DFT results

Calculations on the reaction O-H* + ZrCl4 → O-ZrCl3* + HCl at a full inhibitor layer of aniline (bound by aniline + OH* → C6H6N* + H2O; 4.2 per nm²), less one molecule per cell, on amorphous HfO2 film surface with an areal OH density of 6.7/nm² (cell footprint 1.19 nm²) with r2SCAN+rVV10 (remark: one patch of a glass that a learned potential made) yield a Bader charge of the reacting H atom at the transition state of 0.39 e, a Bader charge of the reacting Zr atom at the transition state of 2.51 e and a Bader charge of the reacting Cl atom at the transition state of -0.39 e.